Calculated properties

gaseous NbH(OiPr)2, name: hydridodiisopropoxoniobium
functional: ωB97M-V//ωB97X-D3(BJ)
remark: not checked against measurements
IP_ad: 6.36 eV